First-principles data

compound, space group, system, theory, VRH Poisson's ratio
cubic BaTe, "Fm-3m, no. 225", on the lattice of EuTe, GGA-PBE, 0.361